RPBE run on diffusion of Cl along the Cu(111)–α-Al2O3(0001) coincidence boundary, Al2O3 being Al-terminated, commensurate 13:4 interface supercell, rotated 13.9°, Al2O3 strained -4.2%/-4.2% (remark: the same calculation in r2SCAN missed its lab check; an idealized interface; metastable, as the host can rebuild around the defect; the cell's two interfaces act on each other across the thin layer) finished: energy of the Cl interstitial/interstitialcy relative to the lowest-energy Cl configuration there = 0.84 eV